Calculated properties

r²SCAN+rVV10 predicts that a gain peak (mostly the antisymmetric C-H stretch of CH3 bonded to C) in the infrared difference spectrum (after less before, reacting groups only, field normal to the surface, 20 cm-1 line width) of the step N-H* + Hf(NEtMe)4 → N-Hf(NEtMe)3* + HNEtMe on α-cristobalite SiO2(101) with 4.9 NH2 per nm² (1.6 nm² cell) (remark: not checked against measurements; one of several forms of this termination; the product may have lower forms) has an IR band strength gained per cell, quoted for a single line with the same peak height of 27 km/mol.
DFT-LDA predicts that the rutile phase of TiO2 ((111) thin film with 25% of the strain needed to lattice-match WO2, C2/c structure, referred to ideal rutile axes a ≤ b) (remark: the same calculation in PBEsol on the r2SCAN+rVV10 structure missed its lab check) has an a-axis high-frequency permittivity ε∞ of 7.18, an ε^∞_bb of 7.18 and a high-frequency relative permittivity parallel to the c axis of 8.79.
CCSD(T)//ωB97X-D3(BJ) gives dissociative electron capture by gaseous TiH4 to give TiH3 + H⁻ (remark: not checked against measurements) a 0 K thermochemical limit for the reaction of 1.66 eV.
LAK + Boltzmann transport with a constant mean free path gives NiAs-type IrSn (#194) (structure optimized with r2SCAN) (remark: the same calculation in r2SCAN missed its lab check) a single-band carrier concentration at 295 K from the absolute value of the mean RH of 8.00 ×10²² cm⁻³ and a ratio of Hall mobility to mean free path (in nm) at 295 K of 0.700 cm2/V·s.
r2SCAN meta-GGA predicts that Ag(In) in cubic indium sesquioxide (charge +2, on the In site with 6 O at 2.18 Å, atom: In with 6 O at 2.12 to 2.29 Å, 3.4 Å from the defect) has a net Bader charge on In in the ground state of 1.93 e and a Δq_Bader(In) relative to the pristine bulk of 0.00 e.
ωB97M-V//r²SCAN+rVV10 predicts that iPrOH adsorbed on Ge(100)-(2×1), with one Cl on each dimer atom (coverage 0.78 per nm², intact) (remark: not checked against measurements) has an E_slab+ads − E_slab − E_ads,free of -0.48 eV.
HISS gives a vacancy of O in InGaZnO4 (P2/m) (with its cations ordered, on the O site with 3 In + 1 Zn neighbours at a mean 2.12 Å, net spin 0 μB at charge +2 and 1 μB at charge +1, in a metastable form at charge +2) (remark: one charge is never the lowest (negative U); from an extrapolated curve; such barriers missed their lab check, and real ones can be far lower) a classical barrier to electron trapping by the defect in charge state +2, from configuration-coordinate curves of 0.02 eV, an electron capture barrier from Marcus theory (initial charge state +2) of 0.02 eV and a Marcus activation energy for hole capture by the defect in charge state +1 of 1.26 eV.
ωB97X-D3(BJ) predicts that gaseous EtCp (name: ethylcyclopentadienyl radical) has a ZPVE of 3.728 eV.
transition-state theory on r²SCAN+rVV10 (no better than guessing on published processes) predicts that the initial uptake of (ethylcyclopentadienyl)(pyrrolyl)ruthenium with no inhibitor on natively oxidised molybdenum (modelled by amorphous MoO3 with 4.1 OH per square nanometre) against amorphous SiO2 with 4.1 OH per square nanometre (P_prec = 10 Pa) (remark: this method missed its lab check on sticking probabilities; first steps on ideal surfaces, not a film's selectivity; one patch of a glass that a learned potential made; the limits are for a further step that takes 1 s or no time; the slab has a lower form; this approach missed its lab check on selectivity; uptake on SiO2 is rough; uptake on oxidised Mo is rough) has a lower-bound log₁₀ uptake-rate ratio, oxidised Mo/SiO2, at 150 °C of 0.0 and an upper limit of log10 of the uptake rate on oxidized Mo over that on SiO2 at 150 °C of 7.1.
ωB97M-V//r²SCAN+rVV10 gives the reaction N-H* + SiH4 → N-SiH3* + H2 (first ligand exchange) on β-phase Si3N4(0001) with surface group densities of 6.0 nm⁻² (NH2) and 6.0 nm⁻² (NH) (surface supercell of 1.50 nm²) (remark: not checked against measurements) a reactant adsorption energy (negative if bound) of -0.27 eV, a reaction energy from separated reactants to separated products of -0.57 eV, a reaction energy from separated reactants to adsorbed products, before desorption of -0.64 eV and a desorption energy of the gas-phase product of 0.07 eV.
r²SCAN+rVV10 on rescaled rev-vdW-DF2 geometries gives a single Hf-for-Si substitution 0.6 Å under the mixed Co–Si termination of CoSi(100) (remark: the same calculation in rev-vdW-DF2 missed its lab check on pure metals; the slab may have a lower magnetic state; the clean slab may be magnetic) a formation energy of substitutional Hf on the Si site (referenced to the elemental solids) of 0.32 eV.
TASK on r²SCAN geometries gives B-substituted 4H-SiC (P63mc, dopant concentration 7.6×10²⁰ cm⁻³, 1.56% of Si positions) (ordered neutral h-site dopants, 4 C neighbors, undoped-host lattice (r2SCAN), site sym. 3m, w/o SOC) (remark: not checked against measurements; another form is close in energy, and other methods may prefer it) a number of valence-band holes per acceptor of 1.
transition-state theory on r²SCAN on r²SCAN+rVV10 geometries gives one triplet O2 molecule in Si22C22O33H66 supercell representing low-k OSG (SiCOH) with one terminal methyl per Si (remark: not checked against measurements; the glass is a bond-switching model; the search can miss sites where the gas takes an electron or reacts; uncertain by an order of magnitude or more; a real film may be far more permeable; in some cells a lower path may be missing, or what the saddle joins is unconfirmed, or the barrier is only a lower bound for its path, or the top is approximate, as no saddle converged, or the gas only turns or shifts at the saddle, or one of the path's saddles is unconfirmed, so the barrier may be too low) a log₁₀[P/(mol m⁻¹ s⁻¹ Pa⁻¹)] for the dilute gas at 25 °C, 5-cell median of -19.5, a log₁₀[P/(mol m⁻¹ s⁻¹ Pa⁻¹)] for the dilute gas at 200 °C, 5-cell median of -17.6 and a log₁₀[P/(mol m⁻¹ s⁻¹ Pa⁻¹)] for the dilute gas at 400 °C, 5-cell median of -16.6.
ωB97M-V//PBE0-D3(BJ) predicts that the gas-phase reaction SiF3(dmae) → SiF3 + dmae (dmae: 2-dimethylaminoethoxo) (remark: not checked against measurements) has a ΔH_diss(298 K) of the bond of 550.3 kJ mol⁻¹, a reaction Gibbs free energy at 298 K and 1 bar of 486 kJ mol⁻¹, a reaction Gibbs free energy at 500 K and 1 bar of 441 kJ mol⁻¹ and a reaction Gibbs free energy at 700 K and 1 bar of 398 kJ mol⁻¹.
r²SCAN+rVV10//rev-vdW-DF2 predicts that Ta(CH3OH)(CH3O)2(NH2) adsorbed on the nitrogen-terminated (10-11) face of epsilon-phase TaN (remark: the same calculation in rev-vdW-DF2 missed its lab check) has an energy of formation from Ta(s), CH4(g), H2O(g), NH3(g) and H2(g) of -2.55 eV.
rev-vdW-DF2 predicts that cyclo-C(CH2CH3)(O)CCCHCHCH adsorbed on Mo(321) has an adsorbate net charge from Bader charge analysis of -2.25 e, a work function change upon adsorption at one adsorbate per 1.11 nm² of -0.50 eV and a harmonic ν_max of the adsorbate of 3051 cm-1.
r²SCAN-D4//ωB97X-D3(BJ) gives the gas-phase ion-pair formation e⁻ + Ru(NMe2)3 → Ru(NMe2)2⁺ + NMe2⁻ + e⁻ (remark: not checked against measurements) a 0 K thermochemical limit for the reaction of 8.77 eV.
ωB97M-V/SMD//B3LYP-D4 gives the aqueous etch step in which HF and H3O⁺ together break the Si-O bond of the Sn-silicate cluster Si(OH)3-OSn(OH)3 (explicit solvation by 3 extra waters, 1 molar etchant in preassociated form, associative channel) (remark: this method missed its lab check; includes the metal's uptake of water; the metal may hold too few waters; forms with a further bridge, which can be much lower, were left out) an Eel(reactant complex) − Eel(separated reactants) of -148.7 kJ mol⁻¹, an electronic energy ΔE of transition state 1 (hydrogen transfer and Si–F bond formation) referenced to the free reactants of -118.9 kJ mol⁻¹, an electronic energy change from the separated reactants to the first intermediate (adduct) of -135.0 kJ mol⁻¹, an electronic energy ΔE of the second TS (transfer of 2 H) measured from the separated reactants of -118.6 kJ mol⁻¹, an E_elec rel. to isolated reactants (2nd intermediate, adduct) of -153.6 kJ mol⁻¹ and an electronic energy of the silicon–oxygen bond cleavage transition state (TS3) referenced to the infinitely separated reactants of -140.9 kJ mol⁻¹.
r2SCAN meta-GGA predicts that the C(Al)-H(i) associate in corundum (aluminium oxide) (charge +2, C1 symmetry, local vibrational mode: the 6th highest of 6, mostly of atoms other than the defect's H and C) (remark: its lab check passed, but had no case like this; may depend on the cell's size and k-points) has a harm. freq. of 1091 cm-1.
DFT (PBEsol) gives polar orthorhombic (Pca21) HfO2 with Ba on 3.12% of the cation sites and compensating vacancies on 1.56% of the O sites (stress-free, one quasi-random Hf31BaO63 cell, single domain, axis 1 the long one and 3 along the polarization as counted from fluorite) (remark: not checked against measurements) an e33 of -1.35 C/m², an e31 of -1.56 C/m², an e32 of -1.56 C/m², an e15 of -0.25 C/m² and an e24 of 0.59 C/m².
r2SCAN meta-GGA gives interstitial H in a non-crystalline In-Sn-Zn mixed oxide (In:Sn:Zn = 3:1:2 by moles of metal) (charge state -1, H–In bond lengths 1.97, 1.97 and 2.22 Å, nearest H–O distance 2.34 Å) (remark: a learned potential made the glass; this method's wavenumbers just missed their lab check) a frequency of the highest harmonic H mode of 1418 cm-1 and a Bader net charge on hydrogen of -0.48 e.
RPBE gives the C11b MoSi2 (433) twin boundary (remark: not checked against measurements) a σGB (grain boundary energy) of 1.608 J/m².
DD-RSH-CAM gives Al(Pb) in tetragonal lead titanium oxide (remark: a further charge may be stable; this method missed its lab check) a q_max (stable charge states) of 1 e and a minimum stable charge state of 0.00 e.
optB88-vdW//rev-vdW-DF2 gives the SiH2Cl2/NiSi(111) adsorption system (Ni/Si-terminated, precovered with 2.6 Si atoms nm⁻²) (A = 1.16 nm²) (remark: the same calculation in rev-vdW-DF2 missed its lab check on clean surfaces) a chemisorption or physisorption energy (negative if bound) of -0.49 eV and an adsorption energy difference from the bare surface (positive if weaker) of -0.01 eV.
rev-vdW-DF2 gives SiH2* -> SiH* + H* on IrSi(011) with Si termination, in the b < a < c setting (remark: not checked against measurements) an energy of reaction with all species adsorbed separately of 0.03 eV.
binary-encounter-Bethe (BEB) theory on Hartree-Fock orbitals with an ωB97M-V threshold predicts that gaseous TaCl4(SMe) (name: tetrachloro(methanethiolato)tantalum) (remark: not checked against measurements; Hartree-Fock's electronic state may differ from DFT's) has a total electron impact ionisation cross-section at 10 eV of 0.0409 Å², a total electron impact ionisation cross-section at 12 eV of 0.439 Å², a total electron impact ionisation cross-section at 15 eV of 2.40 Å², a total electron impact ionisation cross-section at 20 eV of 7.74 Å², a total electron impact ionisation cross-section at 30 eV of 14.9 Å² and a total electron impact ionisation cross-section at 50 eV of 20.6 Å².
transition-state theory on ωB97M-V//r²SCAN+rVV10 gives the reaction O-[C3H9Si]* + Hf(MeCp)2Me2 → O-Hf(MeCp)2Me* + [C3H9Si]Me (Hf(MeCp)2Me2 = dimethylbis(methylcyclopentadienyl)hafnium) at a full inhibitor layer of (dimethylamino)trimethylsilane (bound by SiMe3(NMe2) + H* → SiC3H9* + C2H7N; 2.5 per nm²), less one molecule per cell, on a-HfO2 with a surface OH coverage of 6.7 per nm² (in-plane cell area 1.19 nm², pressure of the gas 10 Pa) (remark: not checked against measurements; a higher saddle may lie on the way; an unconfirmed saddle; one patch of a glass that a learned potential made; with estimated vibrations) a log10 of the rate constant from the adsorbed state in s⁻¹ at 250 °C of -20.8.
PBEsol (partly with r²SCAN force constants) + T-matrix and Boltzmann transport predicts that Au on Ga's site in β-Ga2O3 (C2/m) (octahedral Ga site, charge +2, no free-carrier scattering, 1e20 defects/cm³) (remark: the same calculation in r2SCAN missed its lab check on dopants that give free carriers; the defect's scattering is probably a little low; the longest shear waves are probably too slow) has a mean inverse phonon lifetime at 1 THz from defect-induced force-constant changes alone of 0.35 ns⁻¹.
scalar-relativistic LDA predicts that an isolated Y⁰–Hg⁰ atom pair (lowest potential curve found, separated-atom asymptote set to zero) (remark: not checked against measurements) has an energy relative to the separated atoms at R = 0.8 Å of 690.4 eV, an energy relative to the separated atoms at R = 0.9 Å of 421.1 eV, an energy relative to the separated atoms at R = 1 Å of 262.7 eV, an energy relative to the separated atoms at R = 1.1 Å of 168.0 eV, an energy relative to the separated atoms at R = 1.2 Å of 109.6 eV and an energy relative to the separated atoms at R = 1.3 Å of 72.52 eV.
r²SCAN+rVV10 gives HfO2 (polar orthorhombic, Pca2_1) co-doped with Al on 6.25% and Y on 6.25% of cation sites, with charge-compensating vacancies on 3.12% of the O sublattice (zero stress, one Hf28Al2Y2O62 special quasirandom structure (SQS)) (remark: the polar phase is strongly distorted) a mass density ρ of 9.743 g/cm3 and an effective polar phonon wavenumber of 261 cm-1.
PBE0-D3(BJ)/SMD//B3LYP-D4 with no outer waters predicts that the aqueous conversion of [Ag(C2H4NO2)(H2O)3] (distorted seesaw, singlet, ligand bound by 1 amine N) to [Ag(C2H4NO2)(H2O)2] (T-shaped, singlet, ligand bound by 1 amine N) (balanced by liquid water; ligand, in any protonation state: glycinate) (remark: not checked against measurements) has a ΔG°(25 °C) of -1.8 kJ mol⁻¹.
DD-RSH-CAM predicts that Rh on Zn's site in wurtzite ZnO (P63mc) (remark: less sure for a partly filled d or f shell; the host's gap may be too wide) has a transition level ε(+3/+2) measured from the VBM of 0.64 eV and a transition level ε(+3/+2) measured down from the CBM of 3.30 eV.